Calculated properties

Q: What does rev-vdW-DF2 give for the reaction Ir(CH2CHCHCH2)(Cp)* + O* → Ir(Cp)* + CH2CHCHCH2O* on Ir(211) (remark: this method missed its lab check; the barrier may be far too high, as the path may not begin at the reactant's lowest pose; only an estimate, as no saddle converged)?
A: The activation barrier from the separately adsorbed reactants is 2.25 eV.